Computed values

* diamond cubic silicon (space group Fd-3m), lithium interstitial next to a platinum substitutional, charge 0, Cs but nearly C3v symmetry: PBEsol at r2SCAN's lattice (remark: the ground state's spin is unsure; may depend on the cell's size and k-points) average distance between the defect Li atom and 3 neighboring Si atoms 2.452 Å